Computed values

Formula; Space group; System; experiment; Functional; Remark; Result
Si3CGe2; I-4m2; -; -; GGA-PBEsol; doubtful; density of states within about 0.2 eV of the Fermi energy 0.090 states/eV per atom
lautite (CuAsS); Pnma; (001) surface, 8.1 Å film; -; GGA-PBEsol; -; density of states within about 0.2 eV of the Fermi energy 0.528 states/eV per atom
NbWSe4; C2/m; nanosheet, 1 ML; -; LDA; -; density of states within about 0.2 eV of the Fermi energy 0.592 states/eV per atom
Ni3In2Bi2; C2/m; (001) surface, 5.1 Å film; -; GGA-PBEsol; -; density of states within about 0.2 eV of the Fermi energy 0.568 states/eV per atom
nickel (Ni); -; -; ordered moment = 0.6 μB (fcc, for Ni, 0 K, neutron diffraction); AM05; -; "density of states within about 0.2 eV of the Fermi energy 1.689 states/eV per atom; ⟨vF⟩ 2.852 10⁵ m/s; spin polarisation of the electronic states near the Fermi level -79.27 %; max. atomic spin moment ms 0.601 μ_B"
B19 MoIr; -; (001) surface, d_slab = 9.6 Å; -; vdW-DF-cx; -; density of states within about 0.2 eV of the Fermi energy 0.955 states/eV per atom
MnP-type nickel monosilicide; Pnma; -; -; r²SCAN; -; density of states within about 0.2 eV of the Fermi energy 0.241 states/eV per atom
L10 IrV; P4/mmm; (110) surface, d_slab = 9.6 Å; -; vdW-DF-cx; -; density of states within about 0.2 eV of the Fermi energy 1.117 states/eV per atom
niobium disulfide (NbS2); P-3m1; -; -; LDA; -; "density of states within about 0.2 eV of the Fermi energy 0.534 states/eV per atom; ⟨vF⟩ 4.938 10⁵ m/s"
MoReS4; Pmma; sheet, 1 layer; -; rev-vdW-DF2; -; density of states within about 0.2 eV of the Fermi energy 0.526 states/eV per atom
CuO; P42/mmc; (101) surface, 5.0 Å film; -; BLYP; -; density of states within about 0.2 eV of the Fermi energy 0.774 states/eV per atom
Li2AuGa; F-43m; -; -; GGA-PBEsol; -; "density of states within about 0.2 eV of the Fermi energy 0.296 states/eV per atom; ⟨vF⟩ 10.39 10⁵ m/s"
Cu2NiSn; Pmn21; (100) surface, d_slab = 8.5 Å; -; GGA-PBE; -; density of states within about 0.2 eV of the Fermi energy 0.482 states/eV per atom
VMoN2; P63/mmc; (11-20) surface, d_slab = 6.9 Å; -; AM05; -; density of states within about 0.2 eV of the Fermi energy 0.603 states/eV per atom
TiNbRu2; P4/mmm; (110) surface, d_slab = 8.6 Å; -; GGA-PBE; doubtful; density of states within about 0.2 eV of the Fermi energy 0.766 states/eV per atom
AuCuSn2; P-3m1; (10-10) surface, d_slab = 3.7 Å; -; r2SCAN+rVV10+SOC; -; density of states within about 0.2 eV of the Fermi energy 0.519 states/eV per atom
vanadium (V); Im-3m; (110) surface, d_slab = 4.2 Å; -; vdW-DF-C09; -; density of states within about 0.2 eV of the Fermi energy 1.768 states/eV per atom
TiGa3; Pm-3m; (111) surface, 6.8 Å film; -; r²SCAN; -; density of states within about 0.2 eV of the Fermi energy 0.523 states/eV per atom
Pt2GeSi; Pmn21; (100) surface, 5.4 Å film; -; GGA-PBE; -; density of states within about 0.2 eV of the Fermi energy 0.425 states/eV per atom
NiAgCu2; I-4m2; (100) surface, 7.4 Å film; -; r2SCAN+rVV10; -; density of states within about 0.2 eV of the Fermi energy 0.558 states/eV per atom
tungsten (W); -; (110) surface, d_slab = 11.2 Å; -; GGA-PBEsol; -; density of states within about 0.2 eV of the Fermi energy 0.670 states/eV per atom
ThGaSi; I-4m2; (100) surface, d_slab = 4.2 Å; -; r2SCAN+D3(BJ)-ATM; doubtful; density of states within about 0.2 eV of the Fermi energy 0.249 states/eV per atom
D023 zirconium trialuminide; -; (100) surface, d_slab = 6.0 Å; -; GGA-PBEsol; -; density of states within about 0.2 eV of the Fermi energy 0.683 states/eV per atom
GePb2; I-4m2; (100) surface, d_slab = 4.7 Å; -; GGA-PBE; -; density of states within about 0.2 eV of the Fermi energy 0.681 states/eV per atom
Nb; Im-3m; (111) surface, 7.5 Å film; -; GGA-PBEsol; -; density of states within about 0.2 eV of the Fermi energy 1.054 states/eV per atom
AgCdSb; F-43m; (110) surface, d_slab = 11.6 Å; -; GGA-PBEsol; -; density of states within about 0.2 eV of the Fermi energy 0.371 states/eV per atom
hexagonal diplatinum silicide; -; -; -; GGA-PBEsol; -; density of states within about 0.2 eV of the Fermi energy 0.203 states/eV per atom
MnFe6; C2/m; (100) surface, d_slab = 4.4 Å; -; GGA-PBEsol; -; "density of states within about 0.2 eV of the Fermi energy 1.353 states/eV per atom; spin polarisation of the electronic states near the Fermi level -12.96 %; max. atomic spin moment ms 2.672 μ_B"
PtPdSi2; Pmc21; (010) surface, d_slab = 12.1 Å; -; GGA-PBE; -; density of states within about 0.2 eV of the Fermi energy 0.480 states/eV per atom
Ge2MnTe4; R3m; nanosheet, 2-layer; -; LDA; -; "density of states within about 0.2 eV of the Fermi energy 0.458 states/eV per atom; spin polarisation of the electronic states near the Fermi level 19.48 %; max. atomic spin moment ms 3.287 μ_B"
FeCu4Al5; P4/mmm; -; -; r²SCAN; -; density of states within about 0.2 eV of the Fermi energy 0.195 states/eV per atom
NbWS4; Pm; -; -; LDA; -; density of states within about 0.2 eV of the Fermi energy 0.443 states/eV per atom